Computed values

When monoclinic InSc5N6 (Cm) is calculated with PET-OMAD-S (machine-learned potential) (remark: without LO-TO splitting), the highest zone-center phonon frequency is 644 cm-1.
When epsilon-TiH2 (I4/mmm) (biaxially strained by -1% in the (110) plane) is calculated with PET-OMat-S (machine-learned potential), the lowest optical phonon at the zone centre (negative if imaginary) is 1082 cm⁻¹.